Computed values

Calculations on a Zn atom (bonded to 4 O; 3.14 Å from the defect) at interstitial H (charge +1; as a hydroxyl; nearest metals Ga at 2.3 Å, Zn at 2.3 Å, Ga at 2.6 Å, Ga at 2.7 Å and Ga at 2.8 Å) in amorphous Ga-Zn oxide (Ga:Zn = 5:1) with r2SCAN (remark: such values missed their lab check; a learned potential made the glass; includes a lasting rearrangement of the glass) yield a ⁶⁷Zn quadrupolar coupling constant C_Q of 13.1 MHz and an asymmetry parameter η of the electric field gradient tensor of 0.80.